Computed values

At the rev-vdW-DF2 level, H<sub>2</sub>(a) + Cl(a) → HCl(a) + H(a) on Rh(111) (remark: this method missed its lab check; only an estimate, as no saddle converged) shows a barrier height from the separately adsorbed reactants of 1.46 eV.

According to RPBE//rev-vdW-DF2, the step from cyclo[C(C(CH)(CH<sub>3</sub>))CHCHC(CH<sub>2</sub>)CHCH]* and O* (initial state) to cyclo[C(C(C)(CH<sub>3</sub>))CHCHC(CH<sub>2</sub>)CHCH]* and OH* (final state) on the Ru(0001) facet has a barrier height from the separately adsorbed reactants of 1.35 eV.

At the optB88-vdW//rev-vdW-DF2 level, cyclo[CH(O)CH<sub>2</sub>CH<sub>2</sub>CHCHCH]_ad + O_ad → cyclo[CH(O)CH<sub>2</sub>CHCHCHCH]_ad + OH_ad on the (110) surface of Mo (remark: the same calculation in rev-vdW-DF2 missed its lab check) shows a barrier height from the separately adsorbed reactants of 1.51 eV.

At the r2SCAN+rVV10//rev-vdW-DF2 level, the reaction MoH2Cp2* + H* → MoH2(Cp)* + CpH* on Si-terminated hexagonal MoSi2(10-11) (remark: the same calculation in rev-vdW-DF2 missed its lab check; DFT didn't follow the whole path) shows a barrier height from the separately adsorbed reactants of 1.32 eV.

According to rev-vdW-DF2, the surface step CuCl* + B* → Cu* + BCl* on the Cu(111) surface (remark: this method missed its lab check; the saddle is only one stage's, and another may be higher; a lower minimum lies just before the saddle; DFT didn't follow the whole path; the top lies below the separated reactants or products) has a barrier height from the separately adsorbed reactants of -0.24 eV.

At the RPBE//rev-vdW-DF2 level, cyclo[CCHCH(O)CHCHCH]_ad + O_ad → cyclo[CCCH(O)CHCHCH]_ad + OH_ad on the (211) surface of Ir shows a barrier height from the separately adsorbed reactants of 1.74 eV.